DFT results

wurtzite Al0.67Sc0.33N with Be on 2.08% of the cation sites and O on 2.08% of the anion sites, stress-free, one quasi-random Al31Sc16BeN47O cell | r2SCAN+rVV10 | average effective coordination number of N: 3.8 | mean bond length of nitrogen atoms: 1.937 Å | average effective coordination number of O: 3.2 | mean bond length of oxygen atoms: 2.013 Å